Calculated properties

* low-density a-InGaZnO4 (ρ = 5.53 g/cm³), O atom (bonded to 1 In, 1 Ga and 1 Zn; to 2 In and 1 Ga without the defect; 2.86 Å from the defect) at an O vacancy holding one H (charge -1; as H on metal; the missing O was bonded to 1 In, 1 Ga and 1 Zn; nearest metals Ga at 1.8 Å, Zn at 1.9 Å, In at 2.6 Å, Ga at 2.8 Å and Ga at 3.4 Å): LAK on r²SCAN geometries (remark: such values missed their lab check; a learned potential made the glass; metals trap two of the electrons, and in HSE06 such forms are almost never as stable as charge +1) NQCC C_Q for ¹⁷O 3.61 MHz